Calculated properties

CuAu5As (space group P4/mmm), (001) surface, sites: 1
functional: RPA, on RPBE's structures
remark: relaxed again to a volume 9% larger than its try's
RPA adsorption energy of COOH: 0.38 eV
RPA adsorption energy of HCOO: 0.38 eV
E_ads(COOH) − E_ads(HCOO) (RPA): 0.00 eV

Li6Zn9N8 (space group Imm2)
functional: r²SCAN
bulk elastic modulus: 130 GPa